GaHg$_{2}$CuSe$_{4}$ (I$\bar{4}$2m, #121) by DFT-LDA (remark: doubtful: it includes the strain energy of another functional's geometry) => formation energy -0.3 eV/atom
HgSb$_{2}$Se$_{2}$Cl$_{2}$ (C2/m, #12) by r²SCAN+D3(BJ) (remark: doubtful: it includes the strain energy of another functional's geometry) => formation energy -0.5 eV/atom
CoCu$_{2}$Br$_{4}$ (I$\bar{4}$2m, #121) by DFT (PBEsol) => formation energy -0.4 eV/atom
Nb6RhPt (Pm-3) by HSE06 hybrid DFT => formation energy -0.5 eV/atom
BaSrAg2Ga6 (Amm2) by MACE-MPA-0 (machine-learned potential) => formation energy -0.4 eV/atom
ordered SrTe$_{0.25}$Se$_{0.75}$ (P4/mmm, #123) by r²SCAN+D3(BJ) => formation energy -2.3 eV/atom
TaZr$_{5}$C$_{2}$N$_{4}$ (P$\bar{6}$m2, #187) by PET-OMAD-S (machine-learned potential) => formation energy -1.4 eV/atom
YLa$_{3}$B$_{4}$S$_{12}$ (Pm, #6) by vdW-DF2 (remark: doubtful: it includes the strain energy of another functional's geometry) => formation energy -1.4 eV/atom